Mn_Sb in CuSbSe [P2₁3] (substituted fraction x = 1/8) was studied in DFT-PBEsol, where its ΔE_sub equals 0.91 eV.
Within optB86b-vdW, the (010) surface of SrSnS2 [Cm] (8.8 Å film) is found to have an E_vac − E_CBM of 2.87 eV.
Within r²SCAN+rVV10, Ag substituting for Pd in CaPd4Ge2 [P42/mnm] (1 in 16) is found to have a ΔE_sub of 0.95 eV.
Within DFT (r2SCAN), neutral V_Sb in NaBa₃SbO₆ [R-3c] (supercell of 44 atoms) is found to have an average displacement of first-nearest-neighbor atoms away from the defect site of 0.245 angstrom and a maximum change in position of a host atom of 0.255 angstrom.
Within DFT-PBEsol, Fe₆In₂Sn₃Pb [Imm2] (remark: not the ground state) is found to have a N(E) within ~0.4 eV of E_F of 0.687 states/eV per atom, an electron spin polarization in an energy window around E_F of -40.34 %, a G_H of 62.64 GPa, an E_VRH of 158.0 GPa, a highest phonon frequency at q = 0 for the cell used in the calculation of 266.0 cm-1 and a largest on-site spin moment of 1.891 Bohr magnetons.
Within hybrid DFT (HSE06), Zr_Ti in TiPt₇ [C2/m] (substituted fraction x = 1/4) is found to have a N(E) within ~0.4 eV of E_F of 0.606 states/eV per atom.
Neutral Hf_Ta (site 1 of 2) in HfZr₃Ta₂N₆ [Cm] (supercell of 36 atoms) was studied in DFT-PBEsol, where its N(E) within ~0.4 eV of E_F equals 0.322 states/eV per atom.
ZrTiN₂(001) [I4₁/amd] (6.6-Å-thick slab) was studied in hybrid DFT (HSE06), where its computed E_gap equals 0.00 eV.
Pt₈Te₃Se₅ [Cm] was studied in r²SCAN+D3(BJ), where its ΔE_f equals -0.34 eV atom⁻¹.
Within hybrid DFT (HSE06), In_Ga (site 8 of 8) in Ga₂AsSb [P1] (substituted fraction x = 1/16) is found to have a ΔE_sub of 0.29 eV.
Within SOGGA, La₂Mn₂CGe₂ [C2/m] is found to have a computed E_gap of 0.00 eV.
Within hybrid DFT (HSE06), Y₃NiAl₃Ge₂(10-10) [P-62m] (11.9-Å-thick slab) (remark: doubtful: it includes the strain energy of another functional's geometry) is found to have a surface energy of 1.13 J m-2.
Fe substituting for Mo (next to 8 Mo) in WMo3 [Fm-3m] (1 in 24) was studied in hybrid DFT (HSE06), where its computed highest occupied to lowest unoccupied eigenvalue gap equals 0.000 eV and its largest on-site spin moment equals 3.225 Bohr magnetons.
Sc_Al (site 1 of 5) in Ga₃Al₅N₇P [P3m1] (substituted fraction x = 1/15) was studied in SevenNet-0 (machine-learned potential), where its ΔE_sub equals -0.28 eV.
Within DFT-PBEsol, neutral Asᵢ in ZnAs₂ [I4₁22] (supercell of 24 atoms, under arsenic-rich conditions) is found to have a defect formation enthalpy ΔH_f of 1.83 eV.
Within DFT-PBEsol, Pb2SeTe [Imma] is found to have a ΔE_f of -0.48 eV atom⁻¹.